First-principles data

We ran r²SCAN+rVV10 on the reaction Al-O + H2O → Al-OH + H-O of one molecule with one Al-O bond in a-Zr2Al2O7 (at one 1.81 Å bond picked for a low transition state, with the attacked Al bonded to 5 O, and the leaving O to 1 Al and 2 Zr at angles of 101° and 125° to the bond, at the transition state) (remark: a learned potential made the glass; other bonds change too; the attacked bond doesn't fully break) and found that its Bader charge of the attacked Al is 2.52 e, its Bader charge of the leaving O is -1.41 e, its Bader charge of the molecule's O is -1.42 e and its Bader charge of the transferred H is 0.65 e. When S substituting for Ti at the metastable form of the coincidence interface of C54 TiSi2(001) with N-terminated wurtzite AlN(000-1) (one solute atom per 0.79 nm², matched at 4:9 surface cells, rotated by 0.1°, AlN strained by 2.5% and 1.9%, with a the shortest axis and c the longest) is calculated with DFT-r2SCAN (remark: not checked against measurements; an idealized interface, with no sites tried inside the AlN; the clean interface may be only metastable; the solute relaxes over 1 Å off that site), the segregation energy from a substitutional site in bulk TiSi2 (negative if bound) (most stable site) is -3.45 eV. When one F atom adsorbed on the Ta-terminated side of a clean θ-TaN(0001) slab is calculated with RPBE (remark: the same calculation in r2SCAN+rVV10 missed its lab check on barriers), the hopping diffusion barrier in the easiest direction is 0.383 eV. When Ge_In in free-standing monolayer InSe is calculated with r²SCAN+rVV10+SOC (remark: such values missed their lab check), the transition level above valence band (+1/0) is 1.42 eV, the transition level below conduction band (+1/0) is 0.63 eV, the transition level relative to the vacuum level (+1/0) is -4.82 eV, the transition level above valence band (0/-1) is 1.91 eV, the transition level below conduction band (0/-1) is 0.14 eV and the transition level relative to the vacuum level (0/-1) is -4.33 eV. When the aqueous-phase hydrolysis of the Ga-As linkage by H3O⁺ in the Ga(OH)2(H2O)-AsH2 cluster representing GaAs (2 further explicit waters, etchant at 1 mol/L, hydrolysis) is calculated with PBE0-D3(BJ)/SMD//B3LYP-D4 (remark: this method missed its lab check; includes the metal's uptake of water; the metal may hold too few waters), the Gibbs energy of the reactant complex relative to the separated reactants (25 °C) is -29.2 kJ/mol, the Gibbs energy of the first transition state relative to the separated reactants (3 H transfers, 25 °C) is 33.1 kJ/mol, the Gibbs energy of the intermediate relative to the separated reactants (with the bond whole and no new group other than water on the metal, 25 °C) is 3.0 kJ/mol and the Gibbs energy of the product complex relative to the separated reactants (25 °C) is 2.3 kJ/mol. When gold cluster (n = 2) on a bare TiN(111) substrate with an titanium-terminated surface (lowest flat-lying form) is calculated with DFT-PBEsol (remark: the program warned about an electronic state; the slab's magnetism may be an artefact), the shortest Au-Au distance within the cluster is 2.93 Å, the shortest distance to a surface Ti atom is 2.64 Å, the net Bader charge on the cluster is -1.63 e, the net Hirshfeld spin moment on the cluster is 0.2 μB and the adhesion energy against the free cluster frozen in this shape (positive if bound) is 7.20 eV. When an Al atom occupying a Zn lattice site in InGaZnO4 (P2/m) (Ga and Zn ordered in rows, charge +1, atom: Al with 5 O at 1.79 to 2.24 Å, part of the defect) is calculated with HSE06 ΔSCF on r²SCAN geometries (remark: such values missed their lab check, which had only other elements), the core-level Al 2p binding-energy shift (relative to Al on Ga's site at charge 0) is 0.61 eV. We ran DFT-r2SCAN on a S atom occupying a Sc lattice site in L12 Al3Sc (remark: not checked against measurements) and found that its lowest principal value of the elastic dipole (positive if it expands the crystal) is -0.5 eV, its middle principal value of the elastic dipole (positive if it expands the crystal) is 6.0 eV and its highest principal value of the elastic dipole (positive if it expands the crystal) is 6.0 eV.